Task: estimate the SCAN result for PtTa in P4/nmm, No. 129.
Answer: electronic DOS in a window of about ±0.2 eV centered on the Fermi energy 0.442 states/eV per atom and average vF 5.563 10⁵ m/s

Task: estimate the DFT-HSE06 result for HgMg3S6Zn2 in P3m1, No. 156.
Answer: cell volume per atom 22 Å³/atom